Crystal & System & Theory & Remark & Electronic energy change of the reaction, ΔE [eV] & ΔG at 200 °C with each gas at 1 bar [eV] & ΔG at 300 °C with each gas at 1 bar [eV] & ΔG at 400 °C with each gas at 1 bar [eV] \\
\hline
the reaction Ni(tmeda)Cl2(g) + 5 SiH2I2(g) → NiSi2(s) + tmeda(g) + 1/2 SiCl4(g) + 5/2 SiI4(g) + 5 H2(g) & tmeda: tetramethylethylenediamine & RPBE//rev-vdW-DF2 & this method missed its lab check, putting depositions too far uphill & -1.69 & -3.17 & -3.43 & -3.70 \\
reaction Rh(acac)3(g) + 3/2 Si2H6(g) → Rh(s) + 3 SiH3OC(CH3)(CHC(CH3)(O))(g) & acac: acetylacetonate & RPBE//rev-vdW-DF2 & this method missed its lab check, putting depositions too far uphill & -1.21 & -1.77 & -1.89 & -2.00 \\
reaction MoCp(CO)2(NO)(g) + 2 O2(g) → Mo(s) + 7 CO(g) + 5/2 H2(g) + 1/2 N2(g) & - & rev-vdW-DF2 & this method missed its lab check, putting depositions too far uphill & -1.37 & -7.06 & -8.07 & -9.08 \\
reaction 2 Rh(acac)3(g) + 9 Al(N(CH3)2)3(g) + 15/2 H2(g) → Rh2Al9(s) + 6 CH3CHCH2(g) + 27 CH3NCH2(g) + 6 C2H4(g) + 12 H2O(g) & acac: acetylacetonate & optB88-vdW//rev-vdW-DF2 & this method missed its lab check, putting depositions too far uphill & 33.34 & 4.46 & -1.14 & -6.67 \\
the reaction 2 Ni(Me-amd)2(g) + SiH3Cl(g) → Ni2Si(s) + 3 HMe-amd(g) + CH3NCCH2(g) + HCN(g) + H2(g) + HCl(g) & HMe-amd: N,N'-dimethylacetamidine, Me-amd: N,N'-dimethylacetamidinate & rev-vdW-DF2 & this method missed its lab check, putting depositions too far uphill & 0.01 & -2.98 & -3.56 & -4.14 \\
reaction 39 NiSi(s) + Ni(iPr-dad)2(g) → 20 Ni2Si(s) + Si3N4(s) + 16 SiC(s) + 16 H2(g) & iPr-dad: 1,4-diisopropyl-1,4-diazabutadiene & rev-vdW-DF2 & this method missed its lab check, putting depositions too far uphill & -6.85 & -18.07 & -19.72 & -21.34 \\
reaction 1/2 [RuF5]2(g) + 5/2 HCOOH(g) → Ru(s) + 5/2 CO2(g) + 5 HF(g) & - & r²SCAN+rVV10//rev-vdW-DF2 & this method missed its lab check, putting depositions too far uphill & -2.78 & -5.80 & -6.38 & -6.97 \\
the reaction 1/2 [CoCl2]2(g) + HCHO(g) → Co(s) + CO(g) + 2 HCl(g) & - & optB88-vdW//rev-vdW-DF2 & this method missed its lab check, putting depositions too far uphill & -0.17 & -1.12 & -1.29 & -1.45 \\
reaction IrH(PF3)4(g) + 23/3 NH3(g) → Ir(s) + 23/6 N2(g) + 4 PH3(g) + 12 HF(g) & - & rev-vdW-DF2 & this method missed its lab check, putting depositions too far uphill & 14.07 & 4.67 & 3.05 & 1.42 \\
reaction RhH(PF3)4(g) + SiH4(g) → RhSi(s) + 4 PF3(g) + 5/2 H2(g) & - & optB88-vdW//rev-vdW-DF2 & this method missed its lab check, putting depositions too far uphill & 0.22 & -3.11 & -3.73 & -4.35 \\
the reaction 49/6 NiAl(s) + Ni(acac)2(g) → 11/6 Ni5Al3(s) + 4/3 Al2O3(s) + 13/2 C(s) + 7/2 CH4(g) & acac: acetylacetonate & optB88-vdW//rev-vdW-DF2 & this method missed its lab check, putting depositions too far uphill & -14.87 & -15.79 & -15.92 & -16.05 \\
reaction Mo((CH3)3CN)2(N(CH3)2)2(g) + 2/3 Si3H8(g) → MoSi2(s) + (CH3)3CNH2(g) + CH3C(CH2)CH3(g) + 2 CH3NCH2(g) + 19/6 H2(g) + 1/2 N2(g) & - & rev-vdW-DF2 & this method missed its lab check, putting depositions too far uphill & 0.51 & -3.68 & -4.46 & -5.23 \\
reaction Ir(Me-amd)(CO)2(g) → Ir(s) + 11/4 C(s) + CO2(g) + N2(g) + 9/4 CH4(g) & Me-amd: N,N'-dimethylacetamidinate & r²SCAN+rVV10//rev-vdW-DF2 & this method missed its lab check, putting depositions too far uphill & -2.84 & -4.79 & -5.15 & -5.50 \\
reaction 1/3 Rh(s) + HI(g) → 1/3 RhI3(s) + 1/2 H2(g) & - & rev-vdW-DF2 & not checked against measurements & -0.74 & -0.26 & -0.17 & -0.08 \\
the reaction TiCpCl3(g) + 12 Al(CH3)2Cl(g) → Al3Ti(s) + 6 Al(CH3)Cl2(g) + 3 AlCl(g) + 5/2 C2H2(g) + 18 CH3(g) & - & r²SCAN+rVV10//rev-vdW-DF2 & this method missed its lab check, putting depositions too far uphill & 41.49 & 28.95 & 26.74 & 24.55 \\
reaction Ru(dmbd)(CO)3(g) + 6 AlH3(N(CH3)3)(g) → RuAl6(s) + dmbd(g) + 6 N(CH3)3(g) + 3 CO(g) + 9 H2(g) & dmbd: 2,3-dimethylbutadiene & rev-vdW-DF2 & this method missed its lab check, putting depositions too far uphill & 0.76 & -6.96 & -8.44 & -9.94 \\
deposition of NbSi$_2$(s) from NbBr$_5$(g) and 13/4 SiH$_2$Cl$_2$(g), releasing 5/4 SiBr$_4$(g) and 13/2 HCl(g) & - & optB88-vdW//rev-vdW-DF2 & this method missed its lab check, putting depositions too far uphill & 3.87 & 1.89 & 1.50 & 1.11 \\
reaction Ti(N(CH3)2)4(g) + Al(CH3)3(g) → TiAl(s) + 4 HCN(g) + 1/2 H2(g) + 7 CH4(g) & - & optB88-vdW//rev-vdW-DF2 & this method missed its lab check, putting depositions too far uphill & 4.27 & -2.49 & -3.74 & -4.98 \\
reaction [Al(N(CH3)2)3]2(g) + Cu(P(CH3)3)Cp(g) → CuAl(s) + AlCp(g) + P(CH3)3(g) + 6 CH3NCH2(g) + 3 H2(g) & - & rev-vdW-DF2 & this method missed its lab check, putting depositions too far uphill & 10.51 & 2.70 & 1.32 & -0.05 \\
reaction IrCl(CO)3(g) + 3/2 SiH2Cl2(g) → IrSi(s) + 1/2 SiCl2(g) + 3 CO(g) + 3 HCl(g) & - & RPBE//rev-vdW-DF2 & this method missed its lab check, putting depositions too far uphill & 2.80 & 0.06 & -0.47 & -0.99 \\
the reaction 7/12 NbSi2(s) + SiH3N(CH3)2(g) → 1/4 Si3N4(s) + 7/12 NbC(s) + 17/12 SiC(s) + 9/2 H2(g) & - & r²SCAN+rVV10//rev-vdW-DF2 & not checked against measurements & -1.75 & -4.05 & -4.38 & -4.72 \\
reaction of 2 RuH$_2$(PF$_3$)$_4$(g) with 6 SiH$_2$I$_2$(g) to give Ru$_2$Si$_3$(s), 3 SiI$_4$(g), 8 PF$_3$(g) and 8 H$_2$(g) & - & r²SCAN+rVV10//rev-vdW-DF2 & this method missed its lab check, putting depositions too far uphill & 2.86 & -4.52 & -5.90 & -7.26 \\
reaction 3 Ir(acac)(CO)2(g) + 5 SiH3CH3(g) → Ir3Si5(s) + 3 CH3C(O)CHCCH2(g) + C2H4(g) + 9 CO(g) + 29/2 H2(g) & acac: acetylacetonate & RPBE//rev-vdW-DF2 & this method missed its lab check, putting depositions too far uphill & 12.60 & -1.98 & -4.51 & -7.07 \\
reaction TaCp(CO)4(g) + 4 SiH3Cl(g) → TaSi2(s) + 2 SiH2Cl2(g) + 5/2 C2H4(g) + 4 CO(g) + 3/2 H2(g) & - & RPBE//rev-vdW-DF2 & this method missed its lab check, putting depositions too far uphill & 1.46 & -1.86 & -2.55 & -3.23 \\